According to vdW-DF-C09, Ge2 In1 O7 Y1 (space group C2, No. 5) ((001) biaxial strain, ε = +1%) has a theoretical electronic band gap of 2.80 eV.
According to HSE06, Hf1 Zn1 Zr1 (space group I4mm, No. 107) (constrained to the ZrTiZn lattice) (remark: without LO-TO splitting) has a top zone-centre optical mode of 221 1/cm.
According to PET-OMAD-S (machine-learned potential), Sr3CaAu4Sb4 (space group Fmm2) has an E_f of -0.83 eV/atom.
At the HSE06 level, N1 Ni3 Pt1 (space group Pm-3m, No. 221) shows a Poisson's ratio (Voigt–Reuss–Hill average) of 0.310, a longitudinal wave velocity of the polycrystalline aggregate of 5.561 km s⁻¹, a transverse acoustic velocity v_T in polycrystalline form of 2.920 km s⁻¹ and a θ_D from the mean sound velocity of 442.1 K.
At the HSE12 level, ordered W0.5Mo0.5Rh3 (space group P-6m2, No. 187) shows a near-Fermi-level density of states (DOS, window half-width ≈ 0.2 eV) of 0.550 states/eV per atom.
According to SevenNet-0 (machine-learned potential), NaBaAgGeSe4 (space group I-4) has an elastic stiffness c44 of 8.59 GPa, a Poisson's ratio (Voigt–Reuss–Hill average) of 0.361, a longitudinal wave velocity of the polycrystalline aggregate of 2.919 km s⁻¹, a transverse acoustic velocity v_T in polycrystalline form of 1.363 km s⁻¹ and a θ_D from the mean sound velocity of 149.4 K.
At the AM05 level, Ge5S2Se3 (space group I4/mmm) shows a min. optical phonon freq. at Γ (imag. as negative) of -102.3 1/cm.
At the mBEEF level, Li2 Na1 P1 (space group Fm-3m, No. 225) shows an average electron effective mass of 0.33 m₀.